First-principles data

According to hybrid DFT (HSE06), a nearest-neighbor Sn_{Ga}–O_{i} pair in monoclinic InGaZnO4 [No. 10] (Ga and Zn ordered in rows, charge 0, spin 1/2, about C1 symmetry, nucleus: O with 2 Zn at 1.98 Å, 1 O at 2.14 Å, 1 Ga at 2.21 Å and 1 Sn at 2.21 Å, part of the defect, 2.14 Å from the atom with the most spin) (remark: this charge is never the stable one) has a ¹⁷O principal hyperfine coupling constant (smallest in magnitude) of -2.06 MHz, a ¹⁷O principal hyperfine coupling constant (middle by magnitude) of -3.77 MHz, a principal component of A(¹⁷O) with the largest absolute value of -193 MHz and a core-polarization contribution to the ¹⁷O isotropic hyperfine coupling constant of 54.9 MHz.
At the hybrid DFT (HSE06) level, Al on Zr's site in monoclinic ZrO2 [P21/c] (charge +1, spin 1, about C1 symmetry, nucleus: O with 3 Zr at 2.03 to 2.21 Å, 2.73 Å from the atom with the most spin) (remark: a lower, rearranged state exists) shows a ¹⁷O principal hyperfine coupling constant (smallest in magnitude) of -0.81 MHz, a ¹⁷O principal hyperfine coupling constant (middle by magnitude) of -1.37 MHz, a principal component of A(¹⁷O) with the largest absolute value of -13.4 MHz and a core-polarization contribution to the ¹⁷O isotropic hyperfine coupling constant of 3.63 MHz.
According to hybrid DFT (HSE06), Ta on Hf's site in monoclinic HfO2 [P21/c] (charge 0, spin 1/2, about C1 symmetry, nucleus: O with 1 Ta at 2.14 Å and 3 Hf at 2.17 to 2.27 Å, 2.14 Å from the atom with the most spin) has a ¹⁷O principal hyperfine coupling constant (smallest in magnitude) of 5.02 MHz, a ¹⁷O principal hyperfine coupling constant (middle by magnitude) of 6.02 MHz, a principal component of A(¹⁷O) with the largest absolute value of -6.19 MHz and a core-polarization contribution to the ¹⁷O isotropic hyperfine coupling constant of 1.67 MHz.
At the hybrid DFT (HSE06) level, a nearest-neighbor C_{Al}–N_{O} pair in corundum (Al2O3) (charge -1, spin 1/2, about C1 symmetry, nucleus: O with 1 C at 1.44 Å and 3 Al at 1.95 to 2.12 Å, 1.44 Å from the atom with the most spin) (remark: this charge is never the stable one) shows a ¹⁷O principal hyperfine coupling constant (smallest in magnitude) of -3.36 MHz, a ¹⁷O principal hyperfine coupling constant (middle by magnitude) of -6.27 MHz, a principal component of A(¹⁷O) with the largest absolute value of -35.8 MHz and a core-polarization contribution to the ¹⁷O isotropic hyperfine coupling constant of 5.57 MHz.